Calculated properties

[PET-OMat-S (machine-learned potential)] Ga2B2As3Sb (space group P3m1): lowest zone-centre optic mode frequency (negative when imaginary) = 33.53 cm-1
[HISS] MoWNbTa (space group F-43m): lowest zone-centre optic mode frequency (negative when imaginary) = 185.1 cm-1
[GGA-PBEsol] Y4SeS2 (space group R-3m): lowest zone-centre optic mode frequency (negative when imaginary) = 65.82 cm-1
[N12] In3NaP2Te2 (space group P-4m2): lowest zone-centre optic mode frequency (negative when imaginary) = 40.74 cm-1
[GGA-PBEsol] Co3NbV2 (space group P4/mmm): lowest zone-centre optic mode frequency (negative when imaginary) = 112.4 cm-1
[GGA-PBEsol] parawollastonite-type CdSiO3, +2% axial strain along [010] at fixed cross-section: lowest zone-centre optic mode frequency (negative when imaginary) = 30.77 cm-1, mean clamped-ion dielectric constant = 3.423, long-wavelength index of refraction (isotropic average) = 1.850; vs lab value: unstrained CdSiO3 (orthorhombic): refractive index 1.739 (at 589 nm, single value)
[PET-MAD-S 1.6 (machine-learned potential)] ZrZnCu2SSe3 (space group P1): lowest zone-centre optic mode frequency (negative when imaginary) = 51.87 cm-1
[GGA-PBEsol] SrBaCl4 (space group P4/mmm): lowest zone-centre optic mode frequency (negative when imaginary) = 71.19 cm-1, mean clamped-ion dielectric constant = 3.037, long-wavelength index of refraction (isotropic average) = 1.742, refractive index difference n_e − n_o = 0.005
[PET-OMat-S (machine-learned potential)] NiCo3Fe4B4 (space group Amm2): lowest zone-centre optic mode frequency (negative when imaginary) = 138.1 cm-1
[SevenNet-0 (machine-learned potential)] Ni7Nb (space group Fm-3m): lowest zone-centre optic mode frequency (negative when imaginary) = 95.97 cm-1
[GGA-PBEsol] Al5PtMoNb (space group Pmm2): lowest zone-centre optic mode frequency (negative when imaginary) = 106.9 cm-1
[PET-MAD-S 1.6 (machine-learned potential)] Zn2SrCs2S4 (space group C2/m): lowest zone-centre optic mode frequency (negative when imaginary) = 44.39 cm-1
[GGA-PBEsol] Cu2ZnBr2I2 (space group P1): lowest zone-centre optic mode frequency (negative when imaginary) = 50.88 cm-1, mean clamped-ion dielectric constant = 5.394, long-wavelength index of refraction (isotropic average) = 2.322
[GGA-PBEsol] TaY2N3O (space group Immm): lowest zone-centre optic mode frequency (negative when imaginary) = -333.9 cm-1
[r²SCAN] Sn2Ni5 (space group P4/mmm): lowest zone-centre optic mode frequency (negative when imaginary) = 100.6 cm-1
[MACE-MPA-0 (machine-learned potential)] ZnPd2Ni4Nb (space group P-4m2): lowest zone-centre optic mode frequency (negative when imaginary) = 105.3 cm-1